First-principles data

Task: estimate the r2SCAN meta-GGA result for Ca2Ga2GeO7 (#4).
Answer: energy of a vacancy of O in a face 2.54 eV